First-principles data

Crystal, Space group, Theory, Remark, "E_mix (ref. Co3Ga4 and Co3Al4, both R-3m) [meV/atom]"
Co6Al3Ga5, Pm, HISS, doubtful: it includes the strain energy of another functional's geometry, -9.176